crystal, space group, method, result
barium strontium manganese telluride (BaSrMnTe₃), Pnma, r2SCAN+rVV10 shifted to the HSE06 gap, long-wavelength refractive index 2.51; ion-clamped dielectric constant 6.32; refractive index at a wavelength of 589 nm 2.77; long-wavelength birefringence 0.021; birefringence at 589 nm 0.028; direct absorption edge (α = 1 μm⁻¹) 2.53 eV
lead nickel molybdenum oxide (PbNiMo₂O₈), P-3m1, r2SCAN+U shifted to the HSE06 gap, long-wavelength refractive index 2.06; ion-clamped dielectric constant 4.26; refractive index at a wavelength of 589 nm 2.13; long-wavelength birefringence 0.017; birefringence at 589 nm 0.032; Abbe number Vd 24
yttrium rhenium oxide (Y₃ReO₇), C222₁, r2SCAN shifted to the HSE06 gap, long-wavelength refractive index 2.10; ion-clamped dielectric constant 4.43; refractive index at a wavelength of 589 nm 2.23; long-wavelength birefringence 0.034; birefringence at 589 nm 0.156; direct absorption edge (α = 1 μm⁻¹) 2.02 eV
lithium cadmium bromide (Li₂Cd₃Br₈), C2/m, r2SCAN+rVV10 shifted to the HSE06 gap, long-wavelength refractive index 1.91; ion-clamped dielectric constant 3.66; refractive index at a wavelength of 589 nm 1.96; long-wavelength birefringence 0.013; birefringence at 589 nm 0.013; Abbe number Vd 27
C₁₃H₁₈N₄O₃, C2/c, r2SCAN+rVV10 shifted to the HSE06 gap, long-wavelength refractive index 1.69; ion-clamped dielectric constant 2.87; refractive index at a wavelength of 589 nm 1.72; long-wavelength birefringence 0.179; birefringence at 589 nm 0.200; Abbe number Vd 32
C₁₀H₁₄MnO₉, P-1, r2SCAN+rVV10 shifted to the HSE06 gap, long-wavelength refractive index 1.66; ion-clamped dielectric constant 2.76; refractive index at a wavelength of 589 nm 1.68; long-wavelength birefringence 0.248; birefringence at 589 nm 0.264; Abbe number Vd 41
K3Ho(PO4)2, P21/m, r2SCAN shifted to the HSE06 gap, long-wavelength refractive index 1.64; ion-clamped dielectric constant 2.68; refractive index at a wavelength of 589 nm 1.65; long-wavelength birefringence 0.013; birefringence at 589 nm 0.013; Abbe number Vd 73
RbGaH3, Imm2, r2SCAN shifted to the HSE06 gap, long-wavelength refractive index 1.71; ion-clamped dielectric constant 2.94; refractive index at a wavelength of 589 nm 1.77; long-wavelength birefringence 0.121; birefringence at 589 nm 0.151; Abbe number Vd 19